| crystal | symmetry | case | method | net magnetic moment [μB per atom] |
|---|---|---|---|---|
| ZnNi2O4 | Fd-3m | +2% biaxial strain in the (111) plane | vdW-DF2 | 0.29 |
| FePd3Cu3Al | P-4m2 | - | DFT-PBEsol | 0.45 |